Simulation summary

* tetragonal HfZr<sub>3</sub>Sn<sub>2</sub> in P-4m2, tetragonal: DFT-r2SCAN mean Bader charge (Hf) 0.47 e, mean Bader charge (Zr) 1.06 e, mean Bader charge (Sn) -1.83 e